Formula, Symmetry, Method, Volume per atom [Å³ per atom]
MgAg2SiTeSe3, "Cc, no. 9", r²SCAN, 26.9
Sn3GeO8, "C222, no. 21", r²SCAN, 12.7